Computed values

Ti(NO3)4 in P21/c was studied in BSE on r2SCAN, where its linear dichroism of the N K edge equals 16.23 Mb and its depth of the N K edge's first peak under the conduction band by the Bethe-Salpeter equation equals 5.4 eV. Within HSEsol, Ga2AlAsSe3 in Cm is found to have a theoretical least direct gap of 1.43 eV, a density of 4.75 g/cm³ and an energy above competing phases of 36 meV/atom.